Calculated properties

Formula, Symmetry, Theory, Theoretical electronic band gap [eV]
SnZnNa2SSe3, Cm, GGA-PBEsol, 0.23